## LaHgSi (I41md)
rMS-RPBEl results
near-Fermi-level density of states (DOS, window half-width ≈ 0.2 eV): 0.548 states/eV per atom

## RuCuGa (P4/nmm)
DFT-LDA results
near-Fermi-level density of states (DOS, window half-width ≈ 0.2 eV): 0.611 states/eV per atom

## FeCo4Zn3 (P4/mmm)
HSE12s results
near-Fermi-level density of states (DOS, window half-width ≈ 0.2 eV): 0.249 states/eV per atom
spin polarization near EF: -22.49 %
maximum spin magnetic moment on a single atom: 3.603 μB

## MgTaI4 (R-3m)
GGA-PBEsol results
near-Fermi-level density of states (DOS, window half-width ≈ 0.2 eV): 0.376 states/eV per atom

## Hf2ScN (P63/mmc)
WC results
near-Fermi-level density of states (DOS, window half-width ≈ 0.2 eV): 1.031 states/eV per atom

## VIr2Zn (P4/mmm), (001)-plane biaxial strain: +1%
vdW-DF-C09 results
near-Fermi-level density of states (DOS, window half-width ≈ 0.2 eV): 0.767 states/eV per atom
Fermi velocity averaged over the Fermi surface: 4.793 10⁵ m/s

## Zr2Pd3Si (R-3m)
GGA-PBEsol results
near-Fermi-level density of states (DOS, window half-width ≈ 0.2 eV): 1.377 states/eV per atom
direction-averaged ωp: 3.109 eV
ωp (basal plane): 3.124 eV
ωp ∥ c: 3.078 eV
orientation-averaged ρλ product: 11.34 10⁻¹⁶ Ω m²
ab-plane ρ × λ: 11.18 10⁻¹⁶ Ω m²

## Ag2In (Cmcm)
HISS results
near-Fermi-level density of states (DOS, window half-width ≈ 0.2 eV): 0.235 states/eV per atom

## Sr2Mg2Zn2Si3Ge (C2), lattice fixed to that of Sr2Mg2Au2Si3Ge
rev-vdW-DF2 results
near-Fermi-level density of states (DOS, window half-width ≈ 0.2 eV): 0.303 states/eV per atom

## WMoSn (I4/mmm), +1% biaxial strain in the (001) plane, other dimensions held
r²SCAN results
near-Fermi-level density of states (DOS, window half-width ≈ 0.2 eV): 0.319 states/eV per atom
strain energy: 4.851 meV per atom
average of the two in-plane principal stresses (tension taken as positive): 4.040 GPa

## NbNi2 (Immm)
WC results
near-Fermi-level density of states (DOS, window half-width ≈ 0.2 eV): 0.737 states/eV per atom
Fermi velocity averaged over the Fermi surface: 3.589 10⁵ m/s

## Ta3Sb2 (R-3m)
HSE results
near-Fermi-level density of states (DOS, window half-width ≈ 0.2 eV): 0.412 states/eV per atom